interstitial H in amorphous In-Ga oxide (In:Ga = 2:1), 180-atom sample no. 1 by HISS + transition-state theory with r²SCAN prefactors (remark: a learned potential made the glass; the activation energy is too high, to judge by measurements) => log10 diffusion coefficient (cm²/s) of the defect with charge +1 at T = 100 °C -18.5, log10 diffusion coefficient (cm²/s) of the defect with charge +1 at T = 200 °C -14.8, log10 diffusion coefficient (cm²/s) of the defect with charge +1 at T = 300 °C -12.5, log10 diffusion coefficient (cm²/s) of the defect with charge +1 at T = 400 °C -10.9